DFT results

| Formula | Symmetry | Case | Functional | Remark | Result |
|---|---|---|---|---|---|
| SnPtS4 | - | sheet | HSE06 | - | electron affinity (EA) 4.61 eV |
| Ca2P | R-3m | - | r2SCAN | doubtful: it includes the strain energy of another functional's geometry | E_f -0.99 eV atom⁻¹ |
| trirutile-type magnesium tantalate | - | (0 0 1) surface plane, 18.4 Å thick layer | PBEsol | - | electron affinity (EA) 4.81 eV |
| monoclinic LaLuY2O6 | Cm | - | PBEsol | - | E_f -3.58 eV atom⁻¹ |